Calculations on the reaction HfCp(OMe)3 → Hf(OMe)3* + C5H5* (HfCp(OMe)3 = (cyclopentadienyl)trimethoxohafnium) on clean (110) facet of W (cell footprint 1.13 nm²) with r2SCAN+rVV10 (remark: not checked against measurements) yield a ΔE_rxn (separated reactants → adsorbed products, surface annealed) of -4.22 eV. Calculations on Ta on Si's site in zinc-blende SiGe (F-43m) (an ordered alloy, net spin 0 μB at charge +1 and 1 μB at charge 0, in a metastable form at charge +1) with HISS yield a generalised configuration coordinate offset ΔQ between the +1 and 0 charge states of 0.80 amu^½ Å and a maximum ionic displacement between the +1 and 0 charge states of 0.02 angstrom. Calculations on the gas-phase dissociative electron attachment e⁻ + ZrCpF → ZrF + Cp⁻ with PBE0-D3(BJ)//ωB97X-D3(BJ) (remark: not checked against measurements; a ground state's spin is unsure) yield an Eth (thermochemical, 0 K) of 3.14 eV. Calculations on the gas-phase dissociation phenol → Ph + OH with r2SCAN-D4//ωB97X-D3(BJ) (remark: not checked against measurements) yield an energy required to break the bond at T = 0 K of 4.53 eV. Calculations on the gas-phase dissociative electron attachment e⁻ + Si(NH2)(OMe)2 → Si(OMe)2 + NH2⁻ with B2GP-PLYP-D3(BJ)//ωB97X-D3(BJ) (remark: not checked against measurements) yield an Eth (thermochemical, 0 K) of 1.80 eV. With rev-vdW-DF2//r2SCAN+rVV10, we obtain for a rearranged configuration of a-Ta2O5 with surface OH after HF adsorption at 3.1 molecules/nm² (simulation cell with a 1.27 nm² cross-section parallel to the surface) (remark: one patch of a glass that a learned potential made) a surface-modification-induced change in vacuum level relative to the electrostatic potential at the slab center of 0.40 eV. Calculations on the C_O-C_O complex in monoclinic Ga2O3 (charge -1, spin 1/2, on the O site with 3 Ga at a mean 1.87 Å and the O site with 3 Ga at a mean 1.87 Å, about C2h symmetry, nucleus: O with 4 Ga at 1.86 to 2.25 Å, 2.8 Å from the atom with the most spin, mean of 4 alike) with r2SCAN on HSE06 geometries yield a CQ(¹⁷O) of 3.15 MHz and an atomic spin population (Voronoi partitioning) of 0.007 electrons. Calculations on polar orthorhombic (Pca21) HfO2 with Al on 6.25% of the cation sites and compensating vacancies on 1.56% of the O sites ((001)-oriented film at +1% epitaxial strain, biaxial, one Hf30Al2O63 special quasirandom structure, uniform switching through the Pbcm phase, oxygen ions passing through the cation planes) with r2SCAN+rVV10 (remark: not checked against measurements) yield an energy barrier for polarization reversal of 168.8 meV per formula unit, an end-point energy difference of the switching path (final minus initial) at fixed dopant arrangement of 13.4 meV per formula unit and a Ps along c (ΔP/2) of 73.9 μC/cm². With r2SCAN ΔSCF, we obtain for an In atom (with a share of the trapped electrons; neighbours O at 2.06, 2.18 and 2.19 Å; nearest metal Zn at 2.63 Å; 1.86 Å from the defect) at an O vacancy (charge 0; the missing O was bonded to 1 In and 3 Zn; nearest metals Zn at 1.8 Å, In at 1.9 Å, Zn at 2.3 Å and Zn at 2.7 Å) in low-density a-InGaZnO4 (ρ = 5.24 g/cm³) (remark: not checked against measurements; a learned potential made the glass) an indium 3d core-level binding energy minus its mean value in the film without defects of -0.51 eV. With rev-vdW-DF2, we obtain for single Mn atom on freestanding 1H-phase TaS2 monolayer with two S vacancies on opposite faces at nearest sites (at its final position after adsorption) a Bader charge on the Mn atom of 0.54 e, a m_Hirshfeld(Mn) of 3.92 Bohr magnetons, a total spin moment of the cell of 3.57 Bohr magnetons, a shortest manganese–sulfur distance of 2.35 angstrom and a shortest manganese–tantalum distance of 2.69 angstrom. Calculations on the rhodium silicide Rh5Si3 (Pbam, #55) (r2SCAN cell and atomic positions, with b > a > c) with DFT (PBEsol) yield a ballistic conductance per unit area across the (111) plane of 0.425 ×10¹⁵ S/m². Calculations on the gas-phase dissociation 2-C5F8 → CF3CCCF2CF2 + F (parent molecule: octafluoro-2-pentyne) with B2GP-PLYP-D3(BJ)//ωB97X-D3(BJ) (remark: not checked against measurements) yield an energy required to break the bond at T = 0 K of 5.21 eV. With r2SCAN ΔSCF on HSE06 geometries, we obtain for an O atom (bonded to 3 Al at 1.68 to 1.98 Å; 2.6 Å from the defect's centre; 2.9 Å into the amorphous Al2O3 from the interface at the Ga face (0001) of GaN) at an O vacancy (charge +2; 4.8 Å into the amorphous Al2O3 from the interface at the Ga face (0001) of GaN) in a stack of GaN(0001) with an overlayer of Al2O3 (remark: atoms' shifts narrowly missed their lab check; one small model of the interface; the glass has partly ordered; includes a wider rearrangement of the stack; not converged with the cell's size) a ΔBE(O 1s) vs. the interior mean of defect-free amorphous Al2O3 of 0.65 eV. With RPBE//rev-vdW-DF2, we obtain for the reaction AlH(N(CH3)2)2* → Al(N(CH3)2)2* + H* on Al-terminated θ-CuAl2(001) an Ea from the adsorbed reactant of 0.44 eV and an energy of the activated complex relative to the reactant in the gas phase of -0.83 eV. Calculations on the gas-phase dissociative electron attachment e⁻ + SiHMeCl → SiMeCl⁻ + H with B2GP-PLYP-D3(BJ)//ωB97X-D3(BJ) (remark: not checked against measurements) yield an Eth (thermochemical, 0 K) of 1.62 eV. Calculations on 1H-TaS2 monolayer, free-standing, with one top-side S point vacancy and one Sb atom with RPBE on rev-vdW-DF2 geometries (remark: the same calculation in r2SCAN+rVV10 missed its lab check) yield a binding energy at the most stable site, relative to the free atom (positive = bound) of 2.02 eV, an ETS (through-sheet penetration, free atom = 0) of 2.11 eV, an energy at the global minimum site vs. adatom on the pristine sheet of -0.45 eV and a ΔETS for passing through the sheet (ref. adatom on pristine sheet) of 3.68 eV. Calculations on the TS for the gas-phase reaction of HfCl4 with HOSiH2OSiH2OH to give Hf(OSiH2OSiH2OH)Cl3 and HCl (singlet path; path: direct proton transfer from the second OH; second reactant: a molecular model of a pair of neighbouring silanols; surface modeled: silica) with ωB97X-D3(BJ) yield a forming Hf–O bond length of 2.32 angstrom, a Mayer bond order (MBO) of the Hf–O bond being formed of 0.35, a forming H–Cl bond length of 1.40 angstrom, a Mayer bond order (MBO) of the H–Cl bond being formed of 0.71, a forming H–O bond length of 3.66 angstrom and a Mayer bond order (MBO) of the H–O bond being formed of 0.00. With PBE0-D3(BJ), we obtain for gaseous BMe(NMe2)2 a permanent dipole moment of 0.63 D, an orbital energy of the HOMO of -5.77 eV, a computed HOMO–LUMO gap of 5.55 eV, an E_ZPVE of 545.9 kJ/mol, an entropy at 298 K and standard pressure of 422 J/(mol K) and a harmonic IR peak position of the most intense band of 2989 1/cm. With r2SCAN+rVV10//rev-vdW-DF2, we obtain for Al(CH3CH(CH2)CH3)3(ads) on CoAl(110) terminated by a mixed Al/Co layer (remark: the same calculation in rev-vdW-DF2 missed its lab check; some starts fell apart, so it may be short-lived; the slab's lower magnetic state isn't used) an adsorption energy (negative values indicate binding) of -2.13 eV and a formation energy with Al(s), CH4(g) and H2(g) as reference states of 6.64 eV. Calculations on CH3C(CH)CH on N-terminated ε-TaN(10-11) with rev-vdW-DF2 yield a shortest adsorbate-to-substrate C–Ta bond distance of 2.19 angstrom, a max. C-H bond length (adsorbate) of 1.10 angstrom and a length of the longest C-C bond within the adsorbed species of 1.51 angstrom. With DD-PBE0 on HSE06 geometries, we obtain for the H_i-Ag_Si complex in diamond cubic Si (net charge -1, electron spin 1/2, roughly Cs local symmetry) (remark: not fully relaxed) a summed spin population Σρ(Ag) of 0.15 electrons, a summed spin population Σρ(H) of 0.02 electrons and a summed spin population Σρ(Si) of 0.83 electrons. With ωB97M-V/SMD//B3LYP-D4, we obtain for the aqueous cleavage of the Al-N bond of [Al(OH)3-NH2]⁻ (a cluster model of AlN in an alkali) by H2O2 (keeping its O-O bond) (3 additional explicit waters, etchant concentration 1 mol/L, via initial coordination of the entering group to the metal) (remark: this method missed its lab check; the metal has fewer neighbors than in many solids, so may react far more easily than its film; the metal may hold too few waters; ωB97M-V's barriers on metals are below measured ones) a gas-phase electronic component of the free-energy barrier at 25 °C of 128.0 kJ/mol, a ΔΔG‡_solv (continuum model, 25 °C) of -77.0 kJ/mol, a zero-point energy contribution to the Gibbs free energy of activation at 25 °C of -6.1 kJ/mol, a thermal enthalpy term ΔH‡_therm of the Gibbs energy of activation at 25 °C of 0.2 kJ/mol and an entropic component of the activation free energy (−TΔS, 25 °C) of -2.4 kJ/mol. Calculations on the sublimation 1/2 Ga2(C5H9O2)2(Et)4(s) → GaC9H19O2(g) (C5H9O2 has SMILES [O-]CC1CCCO1) (molecular crystal, P21/c symmetry, primitive-cell Z = 4, hypothetical structure with the Al analogue as template) with r2SCAN-D4//rev-vdW-DF2 (remark: the same calculation in rev-vdW-DF2 missed its lab check on differences between like compounds) yield a sublimation energy excluding zero-point and thermal contributions of 129.8 kJ/mol and a Δ_subH at 298 K (approximated by static Δ_subE − 2RT) of 124.8 kJ/mol. Calculations on wurtzite Al0.75Sc0.25N with 4.17% Be on the cation sublattice and 4.17% O on the anion sublattice (fully relaxed, single Al34Sc12Be2N46O2 SQS) with r2SCAN+rVV10 yield a mean atomic charge of Al from Bader analysis of 2.50 e, a mean atomic charge of Sc from Bader analysis of 1.89 e, a mean atomic charge of Be from Bader analysis of 1.73 e, a mean atomic charge of N from Bader analysis of -2.34 e and a mean atomic charge of O from Bader analysis of -1.71 e. Calculations on the gas-phase ion-pair dissociation e⁻ + CHF2CF2CH2F → CHF2CF2CHF⁺ + H⁻ + e⁻ (parent molecule: 1,1,2,2,3-pentafluoropropane) with r2SCAN-D4//ωB97X-D3(BJ) (remark: not checked against measurements) yield an Eth (thermochemical, 0 K) of 12.58 eV. With RPBE//rev-vdW-DF2, we obtain for the decomposition of adsorbed AlH2(hfac) to adsorbed AlH2 and adsorbed hfac on Rh(111) (hfac: hexafluoroacetylacetonate) (remark: this method puts whole depositions too far uphill; a bond is so stretched that an adsorbate may be little more than its pieces) a reaction energy relative to isolated adsorbed species, without coadsorbate interactions of 0.67 eV. With DFT (r2SCAN), we obtain for F solute at the Σ5(210)[001] STGB in fcc Ir (replacing the most tightly squeezed iridium atom, one solute atom for every 0.83 nm²) (remark: this method missed its lab check) an E_seg relative to a substitutional site in bulk Ir (negative if bound) of -0.51 eV. With hybrid DFT (HSE06), we obtain for a Si dangling bond (backed by three O) near the interface of nitrided SiO2 on Si0.75Ge0.25(110) strained to Si (d_int = 6.1 Å (in a-SiO2, from interface #1)) (remark: one site in one model; one charge is only metastable; this method missed its lab check) a Franck–Condon (vertical) charge transition level, -1 → 0, above the Si0.75Ge0.25 valence band edge of 0.59 eV, a Franck-Condon shift in the final state of the -1 → 0 charge transition of 1.25 eV and a mass-weighted structural difference between the equilibrium geometries in charge states 0 and -1 of 1.9 amu^½ Å. Calculations on an O atom (bonded to 3 In and 1 Zn; 3.03 Å from the defect) at an O vacancy holding one H (charge +1; as H on metal; the missing O was bonded to 3 In and 1 Zn; nearest metals In at 1.9 Å, Zn at 2.0 Å, In at 2.5 Å, In at 3.1 Å and Zn at 3.5 Å) in amorphous oxide with a metal composition of In:Ga:Zn = 4:2:3 with HSE06 on r2SCAN geometries (remark: such values missed their lab check; a learned potential made the glass) yield a ¹⁷O quadrupolar coupling constant C_Q of -3.69 MHz. With HISS, we obtain for one N atom replacing one O atom in amorphous In-Ga-Zn oxide (In:Ga:Zn atomic ratio 2:1:2) (O site with Zn–O = 1.98 Å and In–O = 2.08, 2.09 Å before defect formation, EF = E_CBM, chemical potentials from ½N2 and ½O2) (remark: a learned potential made the glass; not checked against measurements, and a related check on crystals missed; one site in one model) a charged-state formation energy (q = +1) of 6.02 eV and a charged-state formation energy (q = -1) of 3.75 eV. With ωB97X-D3(BJ), we obtain for gaseous AsOCl2 (name: dichlorooxoarsenic) a d(As–O) of 1.629 angstrom, a distance between the central As atom and a coordinating Cl atom of 2.150 angstrom, a bond angle ∠(Cl–As–Cl) of 101 degrees and a Cl-As-O bond angle of 111 degrees. Calculations on a C_Si center in beta-Si3N4 with DD-RSH-CAM (remark: a charge may not be stable) yield a ZPL energy for hole capture by the -1 charge state of 4.87 eV, an E_rel (h⁺ capture at q = -1) of 1.60 eV, a mean phonon energy of the q → q + 1 hole-capture transition with q = -1 of 72 meV, a lower bound to the Huang-Rhys S factor for hole capture at a centre in charge state -1 of 22.2, a classical activation energy for non-radiative capture of a hole by the defect with charge -1 of 1.68 eV and a luminescence band maximum for radiative capture of a hole by the defect with charge -1 of 3.27 eV.